Simulation summary

## a (110) superlattice of rock-salt MgO and ZnO, 1 and 1 cation planes in turn, stress-free
LDA results
remark: not checked against measurements
energy with respect to 0.5 rock-salt MgO + 0.5 wurtzite ZnO: 91.3 meV per formula unit